PBEsol predicts that scandium atoms randomly occupying aluminum lattice sites in Al2Sc [Fd-3m] (5.9 defects per 100 lattice sites, i.e. 9% of the Al sublattice) has a shortest distance from Sc to the nearest Sc of 2.66 Å, a shortest distance from Sc to the nearest Al of 2.69 Å and a shortest distance from Al to the nearest Al of 2.59 Å.
PBEsol gives disorder due to antisite defects in Al3Sc [Pm-3m] (long-range order parameter S = 0.00, with 1 fully ordered and 0 fully disordered) (remark: the lattice partly rebuilt itself on relaxing; a cell changed shape, which a film might not allow) a shortest distance from Sc to the nearest Sc of 2.89 Å, a shortest distance from Sc to the nearest Al of 2.71 Å and a shortest distance from Al to the nearest Al of 2.55 Å.